DFT results

formula & symmetry & method & result \\
\hline
Rh2Se3 & Pbcn, orthorhombic & r2SCAN+rVV10 & bulk modulus B 140 GPa \\
YTa3O9 & P21/m, monoclinic & G0W0@r2SCAN & Nv*K* (electrons, G_0W_0) 1.3; G0W0 electron effective mass along the lightest direction 0.68 mₑ; G0W0 electron effective mass along the heaviest direction 3.28 mₑ; assured G₀W₀ conduction-band complexity factor 1.1; assured DOS mass md* for electrons from G₀W₀ 1.24 mₑ \\